α-cristobalite SiO2(101) slab bearing 4.9 single silanols (≡Si-OH) per square nanometer of surface, band of the twist of CH2 bonded to C and Si (mixed with the rock of CH3 bonded to C; the higher in wavenumber of 2 such; one mode per cell) at the reacting site after the step O-H* + Si(nPr)Cl3 → O-Si(nPr)Cl2* + HCl, A_cell = 1.6 nm² by PBEsol (remark: not checked against measurements; the product may have lower forms; rough, from few k-points) → I_IR per cell (in-plane, x + y) 0.9 km/mol
Si (001) (2×1 phase, H-capped elsewhere), band of the antisymmetric Si-H stretch of SiH3 bonded to Si (one mode per cell) at the reacting site after the step Si2H6(g) → SiH3* + SiH3* (at neighbouring atoms of two dimers in one row (bare Si and bare Ge)), A_cell = 2.4 nm² by r2SCAN+rVV10 (remark: not checked against measurements; this method's intensities are noisy on Si and Ge, and weak ones by twofold or more; the product may have lower forms) → infrared intensity per cell for polarization perpendicular to the surface 18 km/mol